DFT results

| formula | space group | functional | result |
|---|---|---|---|
| Ag2InGa | R-3m | r²SCAN | field gradient Vzz (Ga) -6.15 ×10²¹ V/m²; field gradient's asymmetry (Ga) 0.00; quadrupole coupling size (Ga) 25.4 MHz; highest NQR line (Ga) 12.7 MHz |
| RbCoTiS3 | P21/m | r²SCAN | distance to the next valence band of its spin 0.22 eV |